Simulation summary

hafnium silicate in No. 141, Zr_Si center by HSE06 hybrid DFT (remark: this charge state isn't settled) -> distance from the Zr atom to its nearest neighbour, O (charge -2) 1.91 Å, displacement of the Zr atom from the lattice site (charge -2) 0.38 Å, distance from the Zr atom to its nearest neighbour, O (charge -4) 1.97 Å, displacement of the Zr atom from the lattice site (charge -4) 0.32 Å